Calculated properties

r2SCAN+U predicts that silver iron oxide (Ag$_{2}$FeO$_{4}$) (Fddd) has a maximum on-site magnetic moment of 3.61 Bohr magnetons, a net magnetization of 0.50 T, an absolute value of the spin polarization at E$_{F}$ of 96 % and a ferromagnetic stabilization energy relative to the lowest competing magnetic order of 51 meV per magnetic atom.